DFT results

[PBEsol ΔSCF on r2SCAN+rVV10 geometries] bare hexagonal La2O3(0001) surface, O atom (bonded to H and C, and to La of the surface) of intact adsorbed acetic acid, at a coverage of 0.83/nm² (remark: not checked against measurements; at best metastable, as a reacted form is lower; a little less sure, as it converged slowly): binding-energy shift ΔEb of the O 1s photoemission peak, taking O attached to both H and C in gas-phase AcOH as zero = -3.15 eV
[LAK ΔSCF on r2SCAN geometries] non-crystalline In-Zn oxide of metal composition In:Zn = 2:1, O atom (neighbours Zn at 1.92 Å (which has 4 O), Zn at 2.02 Å (4 O), Zn at 2.05 Å (3 O), In at 2.23 Å (5 O); 2.67 Å from the defect) at interstitial H (charge -1; as H on metal; nearest metals Zn at 1.7 Å, In at 2.1 Å, In at 3.0 Å, Zn at 3.3 Å and In at 3.9 Å) (remark: not checked against measurements; a learned potential made the glass; usually not the lowest form at this charge; without the cell's charged background, about 0.2 eV higher per unit of positive charge): O 1s core-level shift (CLS) from the mean O binding energy in the pristine film = -0.45 eV
[r2SCAN ΔSCF] non-crystalline Ga-Zn oxide of metal composition Ga:Zn = 2:1, O atom (neighbours Ga at 1.82 Å (which has 5 O), Ga at 1.82 Å (4 O), Zn at 1.98 Å (4 O); 2.67 Å from the defect) at interstitial H (charge -1; as H on metal; nearest metals Ga at 1.5 Å, Zn at 2.4 Å, Ga at 2.5 Å, Ga at 2.9 Å and Ga at 3.3 Å) (remark: not checked against measurements; a learned potential made the glass; usually not the lowest form at this charge; without the cell's charged background, about 0.2 eV higher per unit of positive charge): O 1s core-level shift (CLS) from the mean O binding energy in the pristine film = -0.20 eV
[r2SCAN ΔSCF on HSE06 geometries] Si4O5N2 film on the Si(001) substrate, added O atom (bonded to 1 H at 0.96 Å and 1 Si at 1.68 Å with an angle of 109°; 0.9 Å into the Si from the interface) at a Si dangling bond (backed by three Si, a centre of the Pb family) with added OH (charge 0; 0.7 Å into the Si from the interface) in a stack (remark: atoms' shifts narrowly missed their lab check; one small model of the interface; includes this model's interface dipole): O 1s XPS peak shift toward higher binding energy from the average position inside the amorphous Si4O5N2 before the defect is introduced = -0.96 eV
[LAK ΔSCF on r2SCAN geometries] non-crystalline Ga-Zn oxide of metal composition Ga:Zn = 1:2, hydroxyl's O at interstitial H (charge +1) (remark: a learned potential made the glass; without the cell's charged background, about 0.2 eV higher per unit of positive charge; most sites include a lasting rearrangement of the glass): O 1s XPS binding-energy shift from the element's average in the defect-free film (mean over the 9 sites 3-fold coordinated by Zn) = 1.57 eV
[HSE06 ΔSCF on r2SCAN geometries] monoclinic hafnia, barium–fluorine complex (Ba(Hf)–F(i)), charge -1, on the O site with 3 Hf at 2.04 to 2.14 Å, atom: O with 1 O at 1.49 Å, 3 Hf at 2.11 to 2.84 Å and 1 Ba at 2.70 Å, part of the defect (remark: such values missed their lab check): O 1s core-level binding energy shift relative to the average over O sites in the perfect crystal = 1.97 eV
[r2SCAN ΔSCF] amorphous In-Ga-Zn oxide (In:Ga:Zn = 1:4:1), O atom (of a hydroxyl; neighbours Zn at 1.91 Å (which has 4 O), In at 2.18 Å (6 O); H at 0.973 Å; 0.97 Å from the defect) at interstitial H (charge +1; as a hydroxyl; nearest metals Zn at 2.4 Å, Ga at 2.6 Å, In at 2.7 Å, Ga at 2.9 Å and Ga at 3.3 Å) (remark: a learned potential made the glass; without the cell's charged background, about 0.2 eV higher per unit of positive charge): O 1s core-level shift (CLS) from the mean O binding energy in the pristine film = 0.77 eV
[LAK ΔSCF on r2SCAN geometries] non-crystalline In-Zn oxide of metal composition In:Zn = 1:2, O atom (neighbours Zn at 1.92 Å (which has 4 O), In at 2.08 Å (4 O), In at 2.15 Å (5 O), Zn at 2.19 Å (5 O); 3.19 Å from the defect) at interstitial H (charge -1; as H on metal; nearest metals In at 1.8 Å, Zn at 1.9 Å, Zn at 2.1 Å, In at 2.9 Å and In at 2.9 Å) (remark: not checked against measurements; a learned potential made the glass; usually not the lowest form at this charge; without the cell's charged background, about 0.2 eV higher per unit of positive charge): O 1s core-level shift (CLS) from the mean O binding energy in the pristine film = -0.04 eV
[r2SCAN ΔSCF on HSE06+D3(BJ) geometries] HfO2 (amorphous) on WS2 (monolayer), O atom (bonded to 3 Hf at 2.09 to 2.18 Å; 1.1 Å from the defect's centre; 1.9 Å into the amorphous HfO2 from the interface) at an O vacancy (charge +2; 1.1 Å into the amorphous HfO2 from the interface) in a stack (remark: atoms' shifts narrowly missed their lab check; one small model of the interface; atoms move off their sites; the defect has rebonded away from its first site): O 1s core-level shift relative to the same atom in the defect-free structure = 1.09 eV
[r2SCAN ΔSCF on HSE06 geometries] a-Al2O3/a-InGaZnO4 stack, O atom (bonded to 3 Al at 1.76 to 1.86 Å; 3.8 Å from the defect's centre; 4.6 Å into the amorphous Al2O3 from the interface) at an O vacancy with added 2 F (charge 0; 2.3 Å into the amorphous Al2O3 from the interface) in a stack (remark: atoms' shifts narrowly missed their lab check; one small model of the interface): O 1s core-level shift relative to the same atom in the defect-free structure = -0.32 eV
[r2SCAN ΔSCF on r2SCAN+rVV10 geometries] bare Ti(0001), O atom (bonded to 3 Ti of the surface) of reacted acetylacetone (enol) (split into C5H7O (on Ti), O (on Ti) and H (on Ti)), coverage 0.84 per nm² (remark: not checked against measurements; other products may be lower): core-level O 1s binding-energy shift (relative to O bonded to C in gaseous Hacac, after adding the adsorbate-free surface's work function) = -2.44 eV, initial-state part of the O 1s shift (relative to O bonded to C in gaseous Hacac, after adding the adsorbate-free surface's work function) = 1.09 eV, final-state (screening) part of the O 1s shift (relative to O bonded to C in gaseous Hacac, after adding the adsorbate-free surface's work function) = -3.53 eV
[PBEsol ΔSCF on HSE06 geometries] SiO2 film on the Si(001) substrate, O atom (bonded to 2 Si at 1.63 Å with an angle of 144°; 3.1 Å from the defect's centre; 1.0 Å into the Si from the interface) at a Si dangling bond (backed by three Si, a model of the Pb1 centre) with B in place of the Si (charge -1; spin moment 1 μB; 1.0 Å into the Si from the interface) in a stack (remark: atoms' shifts narrowly missed their lab check; one small model of the interface; the mean of any spin-split line; includes this model's interface dipole): O 1s XPS peak shift toward higher binding energy from the average position inside the amorphous SiO2 before the defect is introduced = -2.14 eV
[RPBE ΔSCF on r2SCAN+rVV10 geometries] (111) face of TiN with NH filling all positions of the missing next nitrogen layer, O atom (bonded to O, and to Ti of the surface; one of 2 alike) of intact adsorbed O2, at a coverage of 1.08/nm² (remark: not checked against measurements; an idealized termination; a bond of the surface opens): O 1s BE shift from O with 2 bonded H neighbors in H2O vapor (WF of the adsorbate-free surface added) = -6.51 eV
[PBEsol ΔSCF on r2SCAN geometries] m-HfO2(001) between two Ti3AlC(001) contacts, O atom (bonded to 3 Hf at 2.00 to 2.14 Å; 2.7 Å from the defect's centre; 4.3 Å into the monoclinic HfO2(001) from the electrode's outer plane) at Mg on Hf's site (2.9 Å into the monoclinic HfO2(001) from the electrode's outer plane) in a stack (remark: atoms' shifts narrowly missed their lab check; one small model of the interface; the stack's own moments are left out): O 1s core-level shift relative to the same atom in the defect-free structure = -0.57 eV, initial-state O 1s binding energy shift relative to the same atom in the defect-free structure = -0.65 eV, final-state (screening) contribution to the O 1s binding energy shift relative to the same atom in the defect-free structure = 0.08 eV
[r2SCAN ΔSCF] a-In–Ga–Zn–O with cation ratio In:Ga:Zn = 1:2:1, O atom (neighbours Ga at 1.85 Å (which has 4 O), Ga at 1.87 Å (4 O), Zn at 1.92 Å (3 O); 2.66 Å from the defect) at an O vacancy holding one H (charge +1; as H on metal; the missing O was bonded to 2 In, 1 Ga and 1 Zn; nearest metals Zn at 2.0 Å, In at 2.2 Å, In at 2.3 Å, Ga at 2.5 Å and In at 3.3 Å) (remark: not checked against measurements; a learned potential made the glass; without the cell's charged background, about 0.2 eV higher per unit of positive charge): O 1s core-level shift (CLS) from the mean O binding energy in the pristine film = 0.36 eV
[PBEsol ΔSCF on HSE06 geometries] a-HfO2/a-In3GaZn2O8 stack, O atom (bonded to 1 In at 2.02 Å and 2 Hf at 2.11 to 2.12 Å; 2.4 Å from the defect's centre; 0.3 Å into the amorphous In3GaZn2O8 from the interface) at an O vacancy (charge 0; 0.7 Å into the amorphous In3GaZn2O8 from the interface) in a stack (remark: atoms' shifts narrowly missed their lab check; one small model of the interface): O 1s XPS peak shift toward higher binding energy from the average position inside the amorphous In3GaZn2O8 before the defect is introduced = -0.35 eV, initial-state contribution to the O 1s core-level shift relative to the mean line position inside defect-free amorphous In3GaZn2O8 = -0.37 eV, O 1s final-state shift, referenced to the mean peak position in the interior of the pristine amorphous In3GaZn2O8 = 0.02 eV
[r2SCAN ΔSCF] amorphous HfO2 and amorphous SiO2 between TiN(001) electrodes with 1.7 more O per nm², O atom (bonded to 2 Hf at 2.05 to 2.14 Å and 1 Ti at 2.06 Å; 2.8 Å from the defect's centre; 2.1 Å into the amorphous HfO2 from the electrode's outer plane) at an N vacancy (in the electrode's outer plane against the amorphous HfO2) in a stack (remark: atoms' shifts narrowly missed their lab check; one small model of the interface; the stack has a lower, rebuilt form; the shift's zero is unsure by a few tenths of an eV): O 1s core-level shift relative to the mean binding energy 3 to 5.5 Å from the metal in defect-free amorphous HfO2 = -0.71 eV
[HSE06 ΔSCF on r2SCAN+rVV10 geometries] Si0.5Ge0.5(100)-2×1 with 1 ML of Cl (one on every dimer atom), O atom (in O3Ru; bonded to Ru, and to Si of the surface) of reacted RuO4 (split into O2Ru (on Ge and Si), O (on Ge and Si) and O (on Si)), at a coverage of 0.82/nm² (remark: not checked against measurements; one random arrangement of the alloy; other products may be lower): O 1s BE shift (reference: O attached to Ru in RuO4 vapor) = -3.24 eV
[r2SCAN ΔSCF] a-In–Ga–Zn–O with cation ratio In:Ga:Zn = 1:3:2, O atom (neighbours Ga at 1.93 Å (which has 5 O), Ga at 1.99 Å (5 O), Ga at 2.03 Å (4 O), In at 2.28 Å (5 O); 2.35 Å from the defect) at an O vacancy (charge 0; the missing O was bonded to 1 In and 2 Ga; nearest metals Ga at 1.6 Å, Ga at 1.8 Å, In at 2.5 Å, Ga at 3.0 Å and Zn at 3.2 Å) (remark: not checked against measurements; a learned potential made the glass): O 1s core-level shift (CLS) from the mean O binding energy in the pristine film = 0.19 eV
[HSE06 ΔSCF] SiO2 on a 4H-SiC(11-20) substrate, O atom (bonded to 1 H at 0.98 Å and 1 Si at 1.64 Å with an angle of 112°; bonded to the added H; 1.5 Å into the amorphous SiO2 from the interface) at an O vacancy with added H (charge -1; 0.8 Å into the amorphous SiO2 from the interface) in a stack (remark: atoms' shifts narrowly missed their lab check; one small model of the interface; its carriers may lie in a trap of the stack's own; the passivant doesn't stay bonded at the defect): O 1s core-level shift relative to the same atom in the defect-free structure = -1.40 eV
[HSE06 ΔSCF] Hf0.5Zr0.5O2 on Si(001) with an interfacial SiO2 layer, O atom (bonded to 1 Zr at 2.07 Å and 2 Hf at 2.17 to 2.19 Å; 4.1 Å from the defect's centre; 4.3 Å into the amorphous Hf0.5Zr0.5O2 from the SiO2/Hf0.5Zr0.5O2 interface nearest the channel's upper face) at interstitial H (charge -1; 4.7 Å into the amorphous Hf0.5Zr0.5O2 from the SiO2/Hf0.5Zr0.5O2 interface nearest the channel's lower face) in a stack (remark: atoms' shifts narrowly missed their lab check; one small model of the interface): O 1s core-level shift relative to the same atom in the defect-free structure = -0.14 eV
[r2SCAN ΔSCF on r2SCAN+rVV10 geometries] hydroxylated α-Al2O3(1-102), with 4.1 terminal OH and 4.1 bridging OH per nm², O atom (bonded to H and C; donating an H bond to O) of intact adsorbed acetylacetone (enol), coverage 0.82 per nm² (remark: not checked against measurements; at best metastable, as a reacted form is lower): core-electron binding-energy shift of O 1s relative to O bonded to H and C in Hacac vapour = -0.43 eV, initial-state part of the O 1s shift (relative to O bonded to H and C in gaseous Hacac) = 0.72 eV, final-state (screening) part of the O 1s shift (relative to O bonded to H and C in gaseous Hacac) = -1.15 eV
[r2SCAN ΔSCF] HZO (space group Pc), lanthanum–strontium complex (La(Zr)–Sr(Hf)), polar orthorhombic phase, Hf and Zr in alternate (001) planes, charge -1, atom: O with 1 O at 1.49 Å, 1 Hf at 2.10 Å, 1 Sr at 2.40 Å, 1 La at 2.53 Å and 1 Zr at 2.56 Å, 2.4 Å from the defect (remark: such values missed their lab check): O 1s binding energy shift with respect to the corresponding site in the pristine bulk = 2.58 eV, O 1s core-level binding energy shift relative to the average over O sites in the perfect crystal = 2.36 eV, O 1s BE shift due to initial-state effects, relative to the same lattice site in the pristine bulk = 2.47 eV, ΔEB(O 1s) due to final-state effects (vs. the same site in the pristine host) = 0.11 eV
[HSE06 ΔSCF on r2SCAN+rVV10 geometries] pristine bixbyite-type Y2O3(111), O atom (in C5HF6O2; bonded to C, and to 2 Y of the surface) of reacted hexafluoroacetylacetone (enol) (split into C5HF6O2 (on Y) and H (on O)), at a coverage of 0.52/nm² (remark: not checked against measurements; other products may be lower; less sure, as electrons probably drifted into a level that the hole pulls down): ΔEB(O 1s) vs. O bonded to C in gas-phase Hhfac = -1.48 eV
[PBEsol ΔSCF on r2SCAN geometries] 4H-silicon carbide, titanium–oxygen complex (Ti(Si)–O(i)), 4H polytype, charge -2, on the Si site with 4 C at 1.88 to 1.89 Å, atom: O with 3 Si at 1.77 to 1.80 Å, 1 Ti at 1.90 Å and 3 C at 2.29 to 2.31 Å, part of the defect (remark: such values missed their lab check): O 1s core-level shift with respect to O_C in the +2 charge state = -4.34 eV
[HSE06 ΔSCF on r2SCAN geometries] non-crystalline In-Ga oxide of metal composition In:Ga = 1:1, O atom (neighbours In at 2.04 Å (which has 5 O), In at 2.05 Å (5 O), In at 2.22 Å (5 O); 2.55 Å from the defect) at an O vacancy holding one H (charge -1; as H on metal; the missing O was bonded to 3 In and 1 Ga; nearest metals In at 1.6 Å, Ga at 1.7 Å, In at 2.4 Å, In at 2.4 Å and Ga at 3.6 Å) (remark: not checked against measurements; a learned potential made the glass; metals trap two of the electrons, and in HSE06 such forms are almost never as stable as charge +1; without the cell's charged background, about 0.2 eV higher per unit of positive charge): O 1s core-level shift (CLS) from the mean O binding energy in the pristine film = -0.67 eV
[HSE06 ΔSCF] a-Al2O3/a-In3GaZn2O8 stack, O atom (bonded to 1 H at 0.99 Å, 1 Zn at 2.00 Å and 2 In at 2.17 to 2.18 Å; bonded to the added H; 7.3 Å into the amorphous In3GaZn2O8 from the interface) at interstitial H (charge +1; 6.8 Å into the amorphous In3GaZn2O8 from the interface) in a stack (remark: atoms' shifts narrowly missed their lab check; one small model of the interface): O 1s XPS peak shift toward higher binding energy from the average position inside the amorphous In3GaZn2O8 before the defect is introduced = 1.48 eV
[HSE06 ΔSCF] a-Al2O3/a-InGa3Zn2O8 stack, O atom (bonded to 2 Ga at 1.79 to 1.93 Å and 1 In at 2.15 Å; 4.6 Å from the defect's centre; 4.6 Å into the amorphous InGa3Zn2O8 from the interface) at an O vacancy (charge 0; 6.5 Å into the amorphous InGa3Zn2O8 from the interface) in a stack (remark: atoms' shifts narrowly missed their lab check; one small model of the interface; not converged with the cell's size): O 1s XPS peak shift toward higher binding energy from the average position inside the amorphous InGa3Zn2O8 before the defect is introduced = -0.57 eV
[PBEsol ΔSCF on HSE06 geometries] a-HfO2/a-In2O3 stack, O atom (bonded to 1 S at 1.64 Å and 2 Hf at 2.10 to 2.29 Å; bonded to the added S; 1.7 Å into the amorphous HfO2 from the interface) at an O vacancy with added S (charge +2; 2.6 Å into the amorphous HfO2 from the interface) in a stack (remark: atoms' shifts narrowly missed their lab check; one small model of the interface; includes a wider rearrangement of the stack; includes this model's interface dipole): O 1s XPS peak shift toward higher binding energy from the average position inside the amorphous In2O3 before the defect is introduced = 1.89 eV, initial-state contribution to the O 1s core-level shift relative to the mean line position inside defect-free amorphous In2O3 = 1.34 eV, O 1s final-state shift, referenced to the mean peak position in the interior of the pristine amorphous In2O3 = 0.55 eV
[HSE06 ΔSCF] HfO2 on Ge(001), O atom (bonded to 3 Hf at 2.06 to 2.26 Å; 4.0 Å from the defect's centre; 3.0 Å into the amorphous HfO2 from the interface) at a Ge dangling bond (backed by three Ge) with added Cl (charge 0; 0.2 Å into the amorphous HfO2 from the interface) in a stack (remark: atoms' shifts narrowly missed their lab check; one small model of the interface; includes a wider rearrangement of the stack): O 1s XPS peak shift toward higher binding energy from the average position inside the amorphous HfO2 before the defect is introduced = -0.35 eV
[HSE06 ΔSCF] Al2O3 on 4H-SiC(0001), O atom (bonded to 4 Al at 1.77 to 2.14 Å; 2.0 Å from the defect's centre; 2.6 Å into the amorphous Al2O3 from the interface at the C face (000-1) of 4H-SiC) at an O vacancy (charge 0; 2.1 Å into the amorphous Al2O3 from the interface at the C face (000-1) of 4H-SiC) in a stack (remark: atoms' shifts narrowly missed their lab check; one small model of the interface): O 1s core-level shift relative to the same atom in the defect-free structure = 0.74 eV
[HSE06 ΔSCF on r2SCAN geometries] rhombohedral LAO (space group R-3c), nitrogen–vacancy complex (N(O)–V(O)), charge -1, atom: O with 2 Al at 1.88 to 1.92 Å and 4 La at 2.52 to 2.81 Å, 2.7 Å from the defect (remark: such values missed their lab check): O 1s core-level shift relative to the perfect crystal = -0.24 eV